Calculations on tricarbonyl(trimethylenemethane)ruthenium adsorbed on a full inhibitor layer of (dimethylamino)trimethylsilane (bound by SiMe3(NMe2) + H* → SiC3H9* + C2H7N; 2.5 per nm²) on α-cristobalite SiO2(101) surface with a single-silanol density of 4.9 nm⁻² (in-plane cell area 1.63 nm²) with HSE06-D3(BJ)//r2SCAN+rVV10 (remark: not checked against measurements) yield an E_ads of the molecule (negative = bound) of -0.51 eV.
With HSE06-D3(BJ)//r2SCAN+rVV10, we obtain for the reaction O-H* + LaCp3 → O-La(C5H5)2* + CpH (LaCp3 = tris(cyclopentadienyl)lanthanum) at a full inhibitor layer of butanethiol (bound by BuSH + OH* → C4H9S* + H2O; 3.3 per nm²) on amorphous HfO2 with 6.7 OH per nm² (1.19 nm² cell) (remark: not checked against measurements; one patch of a glass that a learned potential made; the inhibitors move aside, over an unknown barrier) an energy of the transition state with respect to the separated reactants of 0.71 eV, a surface reaction barrier starting from the adsorbed state of 1.91 eV, a ΔE_TS, inhibited minus uninhibited surface, each at its best site of 2.05 eV, a ΔE_rxn (separated reactants → adsorbed products) of 0.31 eV and an energy of the separated products relative to the separated reactants of 0.33 eV.
Calculations on triethylaluminium adsorbed on a full inhibitor layer of butanethiol (bound by BuSH → C4H9S* + ½ H2; 6.1 per nm²) on bare (110) face of tungsten (in-plane cell area 1.48 nm²) with r2SCAN+rVV10 yield a d_min(Al_molecule–H_inhibitor) of 2.41 Å, a z(Al, precursor) − z(top heavy atom, undisturbed layer) of 3.0 Å and a Q_Bader(adsorbate) of 0.00 e.
Calculations on the reaction W(CO)6 → W(CO)5* + CO* at a full inhibitor layer of aniline (bound by aniline → C6H6N* + ½ H2; 4.5 per nm²) on bare (100) face of TiN (supercell area 1.78 nm², p_gas = 10 Pa) with transition-state theory on optB88-vdW//r2SCAN+rVV10 (remark: not checked against measurements; an unconfirmed saddle; its electronic state is in doubt; the product can fall back, so it assumes a further step that takes 1 s; with estimated vibrations) yield a log10 of the net rate per site in s⁻¹ at 150 °C, for this reaction in the absence of competing ones of -24.9, a log10 of the net rate per site in s⁻¹ at 250 °C, for this reaction in the absence of competing ones of -22.8 and a log10 of the net rate per site in s⁻¹ at 350 °C, for this reaction in the absence of competing ones of -21.6.
With rev-vdW-DF2//r2SCAN+rVV10, we obtain for the reaction NiCp2 → C10H9Ni* + H* (by C-H scission; NiCp2 = bis(cyclopentadienyl)nickel) at a full inhibitor layer of (dimethylamino)trimethylsilane (bound by SiMe3(NMe2) → SiC5H14N* + ½ H2; 1.9 per nm²) on bare (0001) face of ruthenium (in-plane cell area 1.57 nm²) (remark: not checked against measurements; the inhibitors move aside, over an unknown barrier) a ΔE_rxn (separated reactants → adsorbed products) of -0.85 eV.
Calculations on the reaction C3H7O* + H2 → iPrOH + H* at a full inhibitor layer of isopropanol (bound by iPrOH → C3H7O* + ½ H2; 3.4 per nm²) on bare (111) face of copper (supercell area 1.48 nm², p_gas = 10 Pa) with transition-state theory on optB88-vdW//r2SCAN+rVV10 (remark: r2SCAN+rVV10 missed its lab check on layers' densities and losses) yield an Arrhenius activation energy at 250 °C, relative to the adsorbed state of 0.57 eV, a log10 of the first-order rate constant for reaction of the adsorbed species, in s⁻¹, at 250 °C of 5.6, a log10 of the reverse rate constant in s⁻¹ at 250 °C of 6.0, an E_A (Arrhenius) for volatile product desorption at 250 °C of 0.53 eV, a log10 of the desorption rate constant of the gaseous product in s⁻¹ at 250 °C of 11.0 and a log10 of the reaction probability at 250 °C of -7.7.
With transition-state theory on HSE06-D3(BJ)//r2SCAN+rVV10, we obtain for MoCl5 adsorbed on a full inhibitor layer of trimethoxy(phenyl)silane (bound by SiPh(OMe)3 + H* → SiC8H11O2* + CH4O; 1.8 per nm²), less one molecule per cell, on amorphous Al2O3 with 7.2 OH per nm² (1.11 nm² cell, gas at 10 Pa) (remark: not checked against measurements; one patch of a glass that a learned potential made; the slab has a lower form; with estimated vibrations) a log10 θ_eq of the intact molecule at 400 °C, neglecting reactions of -0.8.